First-principles data

- O-covered W(110) (0.50 ML, threefold sites, 2×1), surface O atom (bonded to 2 W, and to Mo of the adsorbate; 0.4 Å above the adsorbate-free surface's top heavy atom) beside reacted MoF6 (split into F5Mo (on O and W) and F (on W)), coverage = 0.88/nm2: r2SCAN on r2SCAN+rVV10 geometries (remark: other products may be lower) ground-state partial charge on O from Bader analysis -1.12 e, Q$_{Bader}$ of O (final state, incl. core-hole charge) -0.77 e